At the PBEsol level, Pb2SnSTeSe in C2 (remark: doubtful: it relaxed to a cell whose proportions differ from the given one's by over 8%) shows a volume of 28.5 Å³/atom. At the HSEsol level, FrCs3Br4 in Cmmm shows a volume of 47.5 Å³/atom. At the PBEsol level, AuScF$_6$ in R$\bar{3}$ (remark: doubtful) shows a volume of 15.1 Å³/atom. At the Stillinger-Weber (force field) level, Hg5Se4Te in R3m (+1.2% uniaxial strain along [0001]) shows a volume of 29.3 Å³/atom.